First-principles data

compound  symmetry  system  functional  remark  result  experiment
In3AlP3As  Pm  neutral In vacancy (site 1 of 3), 32-atom cell  DFT-HSE06  -  net μ_spin per cell 3 Bohr magnetons; maximum atom-resolved spin moment 0.317 Bohr magnetons  -
Ta2O5  Pmmn  (010) surface, 6.5 Å film  DFT-PBE  -  electron affinity (EA) 3.62 eV  Ta2O5 (phase not stated): electron affinity = 3.3 eV
PdCuSi3Ge  R3m  -  DFT-PBE  doubtful: the cell and its end members may not have kept one structure  alloy formation enthalpy from the R-3m parent compounds PdCuSi4 and PdCuGe4 18.51 meV per atom  -
(001)-oriented beta-GaAlO3 surface  -  slab thickness = 16.8 Å  HSE06@PBE  -  electron affinity (EA) 5.16 eV  -
In3Ga2AlP6  P3m1  Pb substituting for Ga (site 1 of 2), 1 in 6  DFT-r2SCAN  doubtful  net μ_spin per cell 0.250 Bohr magnetons; maximum atom-resolved spin moment 0.031 Bohr magnetons  -
V2CB  -  (110) film, about 8 Å thick ({100} on the underlying cubic axes), with Nb for the outermost V  DFT-PBE  -  workfunction 4.07 eV  -
VSe  P63/mmc  -  DFT-PBEsol  -  electronic density of states near the Fermi level (within about 0.2 eV) 0.978 states/eV per atom; average Fermi velocity 2.242 10⁵ m/s; spin polarization ratio near the Fermi energy 44.91 %; maximum atom-resolved spin moment 1.723 Bohr magnetons  -
(001)-oriented SrZnO2 surface  Pnma  slab thickness = 11.3 Å  vdW-DF-C09  doubtful: it includes the strain energy of another functional's geometry  E_surf 1.41 J m-2  -